Q: What does DFT (r2SCAN) give for SnPd₃Sc [Cmcm, orthorhombic]?
A: The ratio of absorption cross-section to particle volume for a small sphere suspended in water at wavelengths of 400 to 700 nm is 18 μm²/μm³ and the ratio of absorption cross-section to particle volume for a small sphere suspended in water at wavelengths of 700 to 1350 nm is 6.8 μm²/μm³.

Task: estimate the DFT (r2SCAN) result for Ag₂Pd₉Y [P4/mmm, tetragonal].
Answer: ratio of absorption cross-section to particle volume for a small sphere suspended in water at wavelengths of 400 to 700 nm 18 μm²/μm³ and ratio of absorption cross-section to particle volume for a small sphere suspended in water at wavelengths of 700 to 1350 nm 4.8 μm²/μm³

Q: What does DFT (r2SCAN) give for ZnMo₄V₅ [P4/mmm, tetragonal]?
A: The ratio of absorption cross-section to particle volume for a small sphere suspended in water at wavelengths of 400 to 700 nm is 10 μm²/μm³ and the ratio of absorption cross-section to particle volume for a small sphere suspended in water at wavelengths of 700 to 1350 nm is 3.5 μm²/μm³.

Task: estimate the DFT (r2SCAN) result for Ga₂Au₃Pd₃ [P6̄2m, hexagonal].
Answer: ratio of absorption cross-section to particle volume for a small sphere suspended in water at wavelengths of 400 to 700 nm 22 μm²/μm³ and ratio of absorption cross-section to particle volume for a small sphere suspended in water at wavelengths of 700 to 1350 nm 5.4 μm²/μm³

Task: estimate the DFT (r2SCAN) result for ZnCuPt₂Sc₂ [Ibam, orthorhombic].
Answer: ratio of absorption cross-section to particle volume for a small sphere suspended in water at wavelengths of 400 to 700 nm 16 μm²/μm³ and ratio of absorption cross-section to particle volume for a small sphere suspended in water at wavelengths of 700 to 1350 nm 5.5 μm²/μm³

Task: estimate the DFT (r2SCAN) result for Sn₇Y₂La [Cmmm, orthorhombic].
Answer: ratio of absorption cross-section to particle volume for a small sphere suspended in water at wavelengths of 400 to 700 nm 14 μm²/μm³ and ratio of absorption cross-section to particle volume for a small sphere suspended in water at wavelengths of 700 to 1350 nm 3.4 μm²/μm³

Q: What does DFT (r2SCAN) give for SrCa2 [I4/mmm]?
A: The ratio of absorption cross-section to particle volume for a small sphere suspended in water at wavelengths of 400 to 700 nm is 85 μm²/μm³ and the ratio of absorption cross-section to particle volume for a small sphere suspended in water at wavelengths of 700 to 1350 nm is 6.3 μm²/μm³.

Task: estimate the DFT (r2SCAN) result for IrAgIn4 [I4/mcm].
Answer: ratio of absorption cross-section to particle volume for a small sphere suspended in water at wavelengths of 400 to 700 nm 17 μm²/μm³ and ratio of absorption cross-section to particle volume for a small sphere suspended in water at wavelengths of 700 to 1350 nm 4.7 μm²/μm³

Q: What does DFT (r2SCAN) give for TbNiAl2 [Cmcm]?
A: The ratio of absorption cross-section to particle volume for a small sphere suspended in water at wavelengths of 400 to 700 nm is 18 μm²/μm³ and the ratio of absorption cross-section to particle volume for a small sphere suspended in water at wavelengths of 700 to 1350 nm is 4.8 μm²/μm³.

Q: What does DFT (r2SCAN) give for Ga₂Pd₇Sr₃ [R3̄m, rhombohedral]?
A: The ratio of absorption cross-section to particle volume for a small sphere suspended in water at wavelengths of 400 to 700 nm is 21 μm²/μm³ and the ratio of absorption cross-section to particle volume for a small sphere suspended in water at wavelengths of 700 to 1350 nm is 6.0 μm²/μm³.

Q: What does DFT (r2SCAN) give for Hf₆GeAs₃P₂ [C2/m, monoclinic]?
A: The ratio of absorption cross-section to particle volume for a small sphere suspended in water at wavelengths of 400 to 700 nm is 15 μm²/μm³ and the ratio of absorption cross-section to particle volume for a small sphere suspended in water at wavelengths of 700 to 1350 nm is 7.2 μm²/μm³.

Task: estimate the DFT (r2SCAN) result for Sc5Mg2Rh2Ag [P4/mbm].
Answer: ratio of absorption cross-section to particle volume for a small sphere suspended in water at wavelengths of 400 to 700 nm 22 μm²/μm³ and ratio of absorption cross-section to particle volume for a small sphere suspended in water at wavelengths of 700 to 1350 nm 5.9 μm²/μm³